Compound; Symmetry; Method; Total magnetic moment per atom [μB/atom]
wolframite-type MnMoO4; -; DFT (r2SCAN); 0.00
suolunite (Ca2Si2O5(OH)2·H2O); Fdd2; DFT (r2SCAN); 0.00